First-principles data

C7H7ClCoN2O4 (#15) by r2SCAN+rVV10 => formation energy -0.49 eV per atom
Ca0.25Y0.75VO3 (#62), random mixed crystal by r2SCAN+U (remark: One of its two starts of the spins gave no result, and may have been far lower, so its energies are only upper limits) => formation energy -3.21 eV per atom
Ta2S (#129) by r2SCAN+rVV10 => formation energy -0.70 eV per atom
Bi2S6O21 (#2) by r2SCAN+rVV10 => formation energy -1.41 eV per atom
BaCaRh2Ge2 (#99) by r2SCAN+rVV10 => formation energy -0.77 eV per atom
V0.5Rh1.5O3 (#167), random mixed crystal by r2SCAN+U => formation energy -1.36 eV per atom
Ni0.625Cr0.375O (Fm-3m), random alloy by r2SCAN+U (remark: The cell didn't keep the structure that is given, since it was strained by 10%, so its values are those of a distorted form) => formation energy -1.37 eV per atom
BeSnF4 (#11) by r2SCAN+rVV10 => formation energy -2.98 eV per atom
Eu2O(OH)2 (#164) by r2SCAN+rVV10 => formation energy -2.24 eV per atom
SrGd1.25Y0.75O4 (#62), random mixed crystal by r²SCAN => formation energy -3.55 eV per atom
La2NiO3F2 (Cccm) by r2SCAN+U => formation energy -3.36 eV per atom
PbZr3O7 (#11) by r²SCAN => formation energy -3.23 eV per atom
Ag0.5Hf0.5 (#194), random mixed crystal by r²SCAN => formation energy 0.12 eV per atom
LaCu0.75Rh0.25Ge2 (#63), random mixed crystal by r²SCAN => formation energy -0.75 eV per atom
Rb3Sb2I6Br3 (P-3m1) by r2SCAN+rVV10 => formation energy -1.06 eV per atom
GaN0.967P0.033 (#186), random mixed crystal by r²SCAN => formation energy -0.62 eV per atom
Ba0.75Sr2.25GeO (#62), random mixed crystal by r2SCAN+rVV10 => formation energy -1.60 eV per atom
Gd3Nb0.7Sb0.3O7 (Cmcm), random alloy by r²SCAN (remark: The cell didn't keep the structure that is given, since the atoms of one kind of site moved 0.22 Å together, so its values are those of a distorted form) => formation energy -3.44 eV per atom
BaSb2B4O12 (#15) by r²SCAN => formation energy -2.36 eV per atom
Cu2Si0.75Ge0.25Se3 (#9), random mixed crystal by r²SCAN => formation energy -0.34 eV per atom
In0.633Bi0.367N (P63mc), random alloy by r²SCAN (remark: The cell didn't keep the structure that is given, since its atoms moved up to 1.6 Å from their sites, so its values are those of a distorted form) => formation energy 0.28 eV per atom
Au3F8 (#14) by r2SCAN+rVV10 => formation energy -1.14 eV per atom
Sr3Mn2WO9 (#164) by r²SCAN => formation energy -2.75 eV per atom
SiP (#12) by r2SCAN+rVV10 => formation energy -0.17 eV per atom; vs measured: SiP (Cmc21): formation enthalpy = -62 kJ/mol, or -0.321 eV/atom (298 K, relative to white phosphorus)
V0.25In1.75O3 (R-3c), random alloy by r2SCAN+U => formation energy -1.98 eV per atom
CoB2O4 (#15) by r2SCAN+U => formation energy -2.27 eV per atom
CaLu0.25Al1.75O4 (#62), random mixed crystal by r²SCAN => formation energy -3.30 eV per atom
YCr0.25P0.75O4 (#141), random mixed crystal by r2SCAN+U => formation energy -3.24 eV per atom
PdGe0.25Si0.75 (#62), random mixed crystal by r²SCAN => formation energy -0.48 eV per atom
Hf3TiN4 (#166) by r²SCAN => formation energy -1.88 eV per atom
Ca6CuN (#12) by r2SCAN+rVV10 => formation energy -0.29 eV per atom
RuSi0.5Ge0.5 (#198), random mixed crystal by r²SCAN => formation energy -0.45 eV per atom